First-principles data

Compound & Case & Theory & Remark & Log10 of the reaction probability per collision (400 °C) \\
\hline
clean TiN (100) facet & reaction [C6H6N]* + WOCl4 → Cl* + [C6H6N]WOCl3 at a full inhibitor layer of aniline (bound by aniline → C6H6N* + ½ H2; 4.5 per nm²), 1.78 nm² surface unit cell, gas-phase pressure of 10 Pa & transition-state theory on rev-vdW-DF2//r2SCAN+rVV10 & not checked against measurements; from a constrained structure, not a true saddle; the top may be a constrained point on the way into the layer; with estimated vibrations & -15.0 \\